DFT results

| Compound | Space group | Case | Method | Result |
|---|---|---|---|---|
| Sn4Ni2Co2VNb3 | Cmm2 | - | r2SCAN | maximum local magnetic moment 1.88 Bohr magnetons; saturation magnetization 0.11 T; abs((N_↑ − N_↓)/(N_↑ + N_↓)) at E_F 73 %; ferromagnetic stabilization energy relative to the lowest competing magnetic order 13 meV per magnetic atom |
| Li2MgNi2 | R-3m | (0001) surface, no spin | PBEsol | specific surface energy 0.80 J m⁻² |